First-principles data

formula  symmetry  case  functional  remark  mean distance to the nearest neighbour [Å]  distance between the film's outermost nuclei [Å]  shortest distance between two atoms [Å]
Li2TiO3 (lithium metatitanate)  C2/c  (010) slab, 12.8 Å thin film  DFT-r2SCAN  -  1.933  11.90  1.783
ordered In0.2Al0.8P0.8As0.2  Imm2  (100) slab, 7.9 Å thin film  DFT-HSE06  -  2.366  6.767  2.327
Y2IrNi  Fm-3m  (110) slab, 9.5 Å thin film  DFT-r2SCAN  -  2.796  7.323  2.729
BaSr4Ca  P4/mmm  (110) surface, 13.3 Å film  DFT-r2SCAN  -  4.082  11.12  3.971
V7Rh  I4/mmm  (100) surface, 8.4 Å film  DFT-r2SCAN  -  2.485  6.298  2.424
Bi4SeTe5  C2/m  (010) surface, 4.3 Å film  DFT-PBEsol  -  2.837  4.713  2.764
Mg2Cd3STe4  Imm2  (100) surface, 9.0 Å film  DFT-HSE06  -  2.643  7.433  2.373
K2PbSeTe  P21/m  (010) slab, 9.0 Å thin film  DFT-HSE06  -  3.037  7.746  2.756
hexagonal close-packed elemental barium  -  (10-10) slab, 7.5 Å thin film  DFT-PBEsol  -  4.224  4.939  4.224
Zr3CoAl3Sn2  P-62m  (10-10) slab, 18.1 Å thin film  DFT-r2SCAN  -  2.610  16.54  2.463
YbPt3  Pm-3m  (111) slab, 9.3 Å thin film  DFT-r2SCAN  doubtful  2.816  7.668  2.798
Ru3Co2Ni2  Cm  (010) surface, 3.9 Å film  DFT-PBEsol  -  2.378  2.396  2.256
Ta8W  I4/mmm  (100) surface, 9.8 Å film  DFT-r2SCAN  -  2.748  7.919  2.688
Cu2GeSeTe2  Imm2  (100) slab, 4.2 Å thin film  DFT-r2SCAN  -  2.397  2.909  2.300
CaPtAs  Pmc21  (110) slab, 7.8 Å thin film  DFT-r2SCAN  -  2.550  6.428  2.347
BaScAuS3  P21/m  (010) slab, 7.8 Å thin film  DFT-HSE06  -  2.466  6.804  2.312